First-principles data

According to PET-MAD-S 1.6 (machine-learned potential), Ga2AlNSb2 in I-4m2 (-2% biaxial strain in the (110) plane) has an E_strain of 5.715 meV/atom and a mean in-plane stress (negative in compression) of -2.089 GPa. According to SevenNet-l3i5 (machine-learned potential), pyrochlore Ta2Cd2O7 (+1.5% (110) biaxial strain) has an E_strain of 5.234 meV/atom and a mean in-plane stress (negative in compression) of 4.184 GPa.